DFT results

crystal	space group	theory	result
Bi5 S2 Se5	C2/m	r2SCAN+rVV10	permittivity at 633 nm (ε1) 20; permittivity at 633 nm (ε2) 13
YbMg2	P63/mmc	r²SCAN	calculated band gap 0.00 eV
Li2CdPb	Fm-3m	r²SCAN	interband ε2 (3 eV) 5.5; interband ε2 (5 eV) 3.4
Al2(B3O7)(OH)	Pnma	r²SCAN	bulk modulus 42 GPa
K2BaSiTe4	I-42m	r2SCAN+rVV10	calculated least direct gap with spin-orbit coupling 1.34 eV
Ir2PdGa3	P4/mmm	r²SCAN	interband ε2 (0.5 eV) 31; interband ε2 (0.75 eV) 18; interband ε2 (1 eV) 18; interband ε2 (1.25 eV) 20; interband ε2 (1.5 eV) 19; interband ε2 (2 eV) 12
Mn1 O4 Te1	P2/c	r2SCAN+U	largest spin moment within a sphere 4.17 μB
La3IrGa3Si2	P-62m	r²SCAN	electrons per atom (filled shells, Ga 4s) 1.1; band centre from the Fermi level (filled shells, Ga 4s) -6.63 eV; electrons per atom (filled shells, Ga 4p) 2.0; band centre from the Fermi level (filled shells, Ga 4p) -3.26 eV; electrons per atom (filled shells, Si 3p) 2.8; band centre from the Fermi level (filled shells, Si 3p) -2.24 eV
Ba-Au-In compound BaAu₁₀In	Pmmm	r²SCAN	electrons per atom (filled shells, In 5p) 1.9; band centre from the Fermi level (filled shells, In 5p) -3.68 eV
Fe10O9F11	P1	r2SCAN+U shifted to the HSE06 gap	refractive index at long wavelengths 2.02; electronic permittivity 4.07; refractive index at 589 nm 2.12; birefringence at long wavelengths 0.191; birefringence at 589 nm 0.188; onset of direct absorption at 1 per μm 1.74 eV
Mn-Pd-Cu compound Mn₃Pd₄Cu	Fmmm	r²SCAN	formation energy -0.46 eV/atom
C₁₆H₂Br₂F₁₀N₄	P1̄	r2SCAN+rVV10	energy above hull 194 meV/atom; cohesive energy 5.29 eV/atom; density 2.47 g/cm³